With optB88-vdW, we obtain for PtCu4 (I4/mmm) a density of states within about 0.2 eV of the Fermi level of 0.321 states/eV per atom.

With GGA-PBEsol, we obtain for Mg2Co2Ge (P4/mbm) a formation energy of -0.16 eV/atom.

Calculations on P-site Ge (GeP) (site 1 of 2) in Sr3Al2P4 (C2/c) (1 in every 16 substituted) with HSE06 hybrid DFT yield a computed widest gap near the Fermi level of 0.996 eV, a computed gap between filled and empty levels of 0.649 eV, a net spin moment of the cell of 1 μB and a largest spin moment on one atom of 0.272 μB.

With r2SCAN+SOC, we obtain for the (11-20) facet of BaAgZn2 (R3m) (t_film = 11.2 Å) a surface energy of 0.70 J/m2.

Calculations on Al2Ga4P5As (P1) with PET-OMAD-S (machine-learned potential) yield a longitudinal speed of sound in a polycrystal of 5.952 km/s, a transverse speed of sound in a polycrystal of 3.367 km/s and an elastic Debye temperature of 406.6 K.

Calculations on Mg2SiGePAs3 (P1) with r2SCAN meta-GGA yield an energy of mixing from Mg2Si2PAs3 and Mg2Ge2PAs3 in the C2 structure of -0.519 meV/atom.

With GGA-PBEsol, we obtain for O-site N (NO) in barium iron niobate (Ba2FeNbO6) (Fm-3m) (1 in every 24 substituted) (remark: not the ground state; doubtful: the moment doesn't fit the electron count, so bands are partly filled on this k-mesh) a net spin moment of the cell of 18.78 μB and a largest spin moment on one atom of 3.849 μB.

With LAK, we obtain for BaAlGaO4 (P6_3) (remark: doubtful: it includes the strain energy of another functional's geometry) a formation energy of -2.96 eV/atom.

Calculations on Ti2In5 (P4/mbm) with HSE06 hybrid DFT yield a density of states within about 0.4 eV of the Fermi level of 0.485 states/eV per atom.

Calculations on a neutral N interstitial in NpH3 (P-3m1) (48-atom cell) with GGA-PBEsol yield a largest shift of a host atom of 1.106 Å.

Calculations on Se-site P (PSe) (site 5 of 5) in Ta2Pt2Se5Te3 (P3m1) (1 in every 20 substituted) with HISS yield a density of states within about 0.4 eV of the Fermi level of 0.292 states/eV per atom.

Calculations on the (001) surface of NaCuZrTe3 (Pnma) (10.8 Å film) with r2SCAN meta-GGA yield a surface energy of 0.29 J/m2.

With r2SCAN+rVV10, we obtain for RuOs2P12 (P-1) an onset of strong absorption (10 per μm) of 2.133 eV, a reflectance at 589 nm of 42.53 %, a refractive index at 589 nm of 4.708, an extinction coefficient at 589 nm of 0.433, a refractive index at 193 nm of 2.239 and an extinction coefficient at 193 nm of 3.032.

With rev-vdW-DF2, we obtain for a sheet of MoSeTe (P63mc) (4 layers) (remark: doubtful) a work function of 5.68 eV.

Calculations on Ti3Pd4 (R-3) with HISS yield a density of states within about 0.4 eV of the Fermi level of 0.505 states/eV per atom.

Calculations on Pt substituting for Cu in chalcopyrite CuBSe2 (I-42d) (1 in 10) with HSE06 hybrid DFT yield a computed widest gap near the Fermi level of 0.748 eV, a computed gap between filled and empty levels of 0.704 eV, a net spin moment of the cell of 1 μB and a largest spin moment on one atom of 0.467 μB.